First-principles data

Lu2ZnS4 in Pnma by HSE06 hybrid DFT → calculated minimum direct band gap 3.35 eV, calculated SOC-corrected band gap 3.31 eV; vs observed: band gap = 3.7 eV (olivine type)
Bi(TeO3)I in P21/c by r2SCAN shifted to the HSE06 gap + SOC → direct absorption onset at α = 1 μm⁻¹ 2.94 eV, calculated onset energy in excess of the band gap Eg 0.05 eV, direct absorption onset at α = 10 μm⁻¹ 3.27 eV, direct absorption coefficient at 589 nm 0.00 per μm, maximum theoretical PV efficiency for a 0.5-micrometer-thick absorber (direct absorption only) 5.0 %
CaIn(BO3)2 in R-3 by r2SCAN meta-GGA → Bader volume averaged over Ca sites 11.9 Å³, Bader volume averaged over In sites 11.4 Å³, Bader volume averaged over B sites 1.5 Å³, Bader volume averaged over O sites 14.9 Å³
C6O3N6 in P21 by HSE06 hybrid DFT → calculated minimum direct band gap 3.91 eV, calculated SOC-corrected band gap 3.75 eV